Simulation summary

formula & symmetry & theory & E_form [eV atom⁻¹] \\
\hline
HgTl2Pb2 & I4/mmm & r2SCAN meta-GGA & -0.02 \\
CuSiF6 & P-1 & r2SCAN meta-GGA & -2.80 \\
Y2Sc2Si2N & I4/mmm & r2SCAN meta-GGA & -1.23 \\
C16H14O4 & Cc & r2SCAN+rVV10 & -0.20 \\
SrCu2Ga2Al & Cmcm & r2SCAN meta-GGA & -0.37 \\
SrRh2O6 & P-31m & r2SCAN meta-GGA & -1.32 \\
Fr3PaTe8 & I-42m & r2SCAN+rVV10 & -0.84 \\
KWTeO6 & P-31c & r2SCAN meta-GGA & -1.75 \\
SrV2As2 & I4/mmm & r2SCAN meta-GGA & -0.85 \\
ScRh3As2 & C2/m & r2SCAN meta-GGA & -0.82 \\
InCrI6 & C2 & r2SCAN+U+rVV10 & -0.58 \\
WMnPt14 & P4/mmm & r2SCAN meta-GGA & -0.23 \\
BaPdNpTe3 & P21/m & r2SCAN+rVV10 & -1.32 \\
Y3Ag3SbS8 & R-3m & r2SCAN meta-GGA & -1.25 \\
NpF4 & C2/c & r2SCAN+U & -3.96 \\
Zn2NiIrO6 & P21/c & r2SCAN+U & -1.21 \\